Computed values

- amorphous SiO2 surface with Si-CH3 species at an areal density of 4.1 nm⁻², C atom (in a molecule with no bond to the surface; bonded to 3 H and N; one of 4 alike) of intact adsorbed Hf(NEtMe)4, surface coverage 0.69 nm⁻²: PBEsol ΔSCF on r2SCAN+rVV10 geometries (remark: its lab check passed, but had no case like this; one small patch, and a learned potential made the glass) EB(C 1s) (adsorbate-free surface E_vac = 0, calibrated to one experimental line) 290.03 eV